DFT (r2SCAN) run on Zr2CuAsP [P3m1], at 10 GPa finished: density of electronic states g(E) within roughly 0.2 eV on either side of the Fermi level = 0.488 states/eV per atom
DFT (r2SCAN) run on RhPd8 [I4/mmm], +2.25% biaxial strain in the (001) plane finished: density of electronic states g(E) within roughly 0.2 eV on either side of the Fermi level = 2.081 states/eV per atom, strain energy E_s = 5.801 meV/atom, mean in-plane stress σ_∥ (positive = tensile) = 2.686 GPa
DFT (PBEsol) run on barium iron tantalate [P4/mmm], +1.6% biaxial strain in the (001) plane, other dimensions held (remark: not the ground state) finished: density of electronic states g(E) within roughly 0.2 eV on either side of the Fermi level = 0.248 states/eV per atom, spin polarization ratio near the Fermi energy = -50.49 %, largest on-site spin moment = 3.455 Bohr magnetons, strain energy E_s = 7.851 meV/atom, mean in-plane stress σ_∥ (positive = tensile) = 6.038 GPa
DFT (PBEsol) run on Pd2Au3In2 [C2/m] finished: density of electronic states g(E) within roughly 0.2 eV on either side of the Fermi level = 0.289 states/eV per atom, Hill-averaged shear modulus G_H = 33.01 GPa, Hill-averaged Young's modulus = 92.12 GPa, Voigt-Reuss-Hill Poisson ratio ν_VRH = 0.395, longitudinal sound speed in the polycrystalline material = 3.653 km s⁻¹, aggregate shear-wave velocity V_S = 1.521 km s⁻¹